Calculated properties

With PET-OMat-S (machine-learned potential), we obtain for the (11-20) surface of Zr2ZnN (R-3m) (9.8 Å film) a specific surface energy of 1.73 J/m^2.
With PBEsol, we obtain for Au<sub>4</sub>Ni (110) (I4/m, no. 87) (thickness t = 4.5 Å) a specific surface energy of 1.37 J/m^2.
With HSE06, we obtain for Al<sub>4</sub>Mo (100) (I4/m, no. 87) (thickness t = 13.1 Å) (remark: doubtful: it includes the strain energy of another functional's geometry) a specific surface energy of 1.90 J/m^2.
Calculations on the (001) face of ZnWO<sub>4</sub> (zinc tungstate) (P2<sub>1</sub>/c, no. 14) (thickness t = 7.7 Å) with r2SCAN yield a specific surface energy of 0.99 J/m^2.
With BLYP, we obtain for AgLaBaS<sub>3</sub> (010) (P2<sub>1</sub>/m, no. 11) (thickness t = 4.2 Å) (remark: doubtful: it includes the strain energy of another functional's geometry) a specific surface energy of 0.34 J/m^2.
Calculations on PtRh<sub>4</sub>Ta<sub>5</sub> (110) (P4/mmm, no. 123) (thickness t = 6.0 Å) with PBEsol yield a specific surface energy of 2.87 J/m^2.
Calculations on the (110) surface of B2PAs (I-42d) (8.2 Å film) with r2SCAN yield a specific surface energy of 1.84 J/m^2.
Calculations on Cu<sub>3</sub>NiPt (110) (Imm2, no. 44) (thickness t = 8.4 Å) with OFR2 (remark: doubtful: it includes the strain energy of another functional's geometry) yield a specific surface energy of 1.63 J/m^2.
Calculations on NiRb<sub>2</sub>Cl<sub>5</sub> (100) (I4mm, no. 107) (thickness t = 7.0 Å) with r2SCAN yield a specific surface energy of 0.15 J/m^2.
With PBEsol, we obtain for CoTi (010) (Pnma, no. 62) (thickness t = 12.2 Å) a specific surface energy of 2.57 J/m^2.
With r²SCAN+SOC, we obtain for the (110) surface of Au3Cu2Ge (P4/mmm) (6.6 Å film) (remark: doubtful: it includes the strain energy of another functional's geometry) a specific surface energy of 0.97 J/m^2.
With HISS, we obtain for YGe<sub>3</sub> (110) (Cmcm, no. 63) (thickness t = 11.8 Å) (remark: doubtful: it includes the strain energy of another functional's geometry) a specific surface energy of 1.15 J/m^2.
With PBEsol, we obtain for the (100) face of Co<sub>2</sub>Ge (dicobalt germanide) (Pnma, no. 62) (thickness t = 7.4 Å) a specific surface energy of 1.98 J/m^2.
With OFR2, we obtain for Zn<sub>2</sub>MgO<sub>3</sub> (11-20) (P-3m1, no. 164) (thickness t = 9.0 Å) (remark: doubtful: it includes the strain energy of another functional's geometry) a specific surface energy of 1.85 J/m^2.
Calculations on Ga<sub>2</sub>CuAsSe<sub>2</sub> (010) (Cmc2<sub>1</sub>, no. 36) (thickness t = 3.4 Å) with r²SCAN+SOC (remark: doubtful: it includes the strain energy of another functional's geometry) yield a specific surface energy of 0.31 J/m^2.
With HSE06, we obtain for CoRuSc<sub>2</sub> (110) (P4/mmm, no. 123) (thickness t = 11.1 Å) (remark: doubtful: it includes the strain energy of another functional's geometry) a specific surface energy of 2.20 J/m^2.
With HSE06, we obtain for KRbSe<sub>5</sub> (010) (Cm, no. 8) (thickness t = 12.6 Å) a specific surface energy of 0.20 J/m^2.
Calculations on Mo<sub>3</sub>Nb<sub>2</sub>Ti (010) (Amm2, no. 38) (thickness t = 11.4 Å) with PBEsol yield a specific surface energy of 2.65 J/m^2.
Calculations on the (110) surface of TaPtAl (F-43m) (10.6 Å film) with r2SCAN yield a specific surface energy of 2.59 J/m^2.
Calculations on MgBa (101) (P4/mmm, no. 123) (thickness t = 12.1 Å) with rev-vdW-DF2 (remark: doubtful: it includes the strain energy of another functional's geometry) yield a specific surface energy of 0.51 J/m^2.
With PBEsol, we obtain for MoWTa<sub>6</sub> (100) (I4/mmm, no. 139) (thickness t = 6.9 Å) a specific surface energy of 2.87 J/m^2.
Calculations on Zn<sub>3</sub>AgRh<sub>2</sub> (101) (P4/mmm, no. 123) (thickness t = 11.5 Å) with PBEsol yield a specific surface energy of 1.93 J/m^2.
Calculations on PdV<sub>5</sub> (100) (C2/m, no. 12) (thickness t = 13.3 Å) with HISS (remark: doubtful: it includes the strain energy of another functional's geometry) yield a specific surface energy of 2.89 J/m^2.
Calculations on PtRhLa<sub>2</sub>P<sub>2</sub> (11-20) (P-6m2, no. 187) (thickness t = 4.1 Å) with PBEsol yield a specific surface energy of 1.44 J/m^2.